Simulation summary

formula & symmetry & theory & mean distance from C to its 4 nearest neighbours [Å] \\
\hline
GeC2Sn3Si2 & P1 & DFT (r2SCAN) & 2.163 \\